According to r²SCAN, Ga3Ti2Hf3 [P6_3/mcm, no. 193] (remark: the magnetic order is undecided) has a maximum local moment m_max of 0.56 μB, a magnetization of 0.13 T, a magnitude of the spin polarisation P at the Fermi energy of 32 % and a FM stabilisation energy against the most favourable competing order of 2 meV per magnetic atom.